Q: What does r²SCAN with semicore states give for a Ga atom (bonded to 4 O at 1.81 to 1.87 Å) in a-InGaO (In:Ga = 1:2) (defect-free, quenched sample 4) (remark: such values missed their lab check; a learned potential made the glass)?
A: The quadrupole coupling C_Q of ⁷¹Ga is 20.2 MHz.

Task: estimate the HSE06 on r²SCAN geometries result for a Ga atom (bonded to 6 O; 3.85 Å from the defect) at an O vacancy holding one H (charge +1; as H on metal; the missing O was bonded to 1 In and 2 Ga; nearest metals Ga at 1.7 Å, In at 2.2 Å, Ga at 2.8 Å, Ga at 3.0 Å and Ga at 3.3 Å) in a-InGaO (In:Ga = 1:5) (remark: such values missed their lab check; a learned potential made the glass; includes a lasting rearrangement of the glass; the sign means little, as η is near 1).
Answer: quadrupole coupling C_Q of ⁷¹Ga -16.9 MHz

Task: estimate the LAK on r²SCAN geometries result for a Ga atom (bonded to 4 O and 1 H; to 4 O without the defect; 1.81 Å from the defect) at an O vacancy holding one H (charge +1; as H on metal; the missing O was bonded to 3 Ga; nearest metals Ga at 1.8 Å, Ga at 1.9 Å, Ga at 2.8 Å, Ga at 3.5 Å and Ga at 3.7 Å) in a-GaZnO (Ga:Zn = 2:1) (remark: such values missed their lab check; a learned potential made the glass; includes a lasting rearrangement of the glass).
Answer: quadrupole coupling C_Q of ⁷¹Ga -28.4 MHz

Task: estimate the LAK on r²SCAN geometries result for a Ga atom (bonded to 4 O at 1.80 to 1.89 Å) in a-GaZnO (Ga:Zn = 5:1) (defect-free, quenched sample 6) (remark: such values missed their lab check; a learned potential made the glass; the sign means little, as η is near 1).
Answer: quadrupole coupling C_Q of ⁷¹Ga -15.4 MHz

Task: estimate the r²SCAN result for a Ga atom (bonded to 4 O; 3.59 Å from the defect) at interstitial H (charge -1; as H on metal; nearest metals Ga at 1.7 Å, Ga at 1.8 Å, Ga at 2.6 Å, Ga at 2.9 Å and Ga at 3.2 Å) in non-crystalline Ga2O3 (remark: such values missed their lab check; a learned potential made the glass; usually not the lowest form at this charge).
Answer: quadrupole coupling C_Q of ⁷¹Ga -19.8 MHz and field-gradient asymmetry η 0.82